| crystal | symmetry | method | remark | isotropic aggregate VS [km s⁻¹] | θD^el [K] |
|---|---|---|---|---|---|
| monoclinic CaSr2O2I2 | No. 12 | PBEsol | - | 1.825 | 204.5 |
| orthorhombic PbSr3H2 | No. 63 | HSE06 | - | 2.020 | 220.2 |
| La2Fe2SiGe3 | Cm | PET-OMat-S (machine-learned potential) | - | 2.703 | 334.1 |
| orthorhombic In2La2ZnMg | No. 63 | PET-OMat-S (machine-learned potential) | - | 1.757 | 192.9 |
| BaMn2Al2 | I4/mmm | r2SCAN | - | 2.543 | 290.8 |
| orthorhombic MgCdSeTe | No. 31 | PBEsol | - | 1.728 | 186.1 |
| hexagonal CrS (chromium(II) sulfide) | No. 194 | r2SCAN | not the ground state | 2.408 | 316.1 |
| orthorhombic ZnCaSrP2 | No. 36 | PBEsol | - | 3.092 | 360.7 |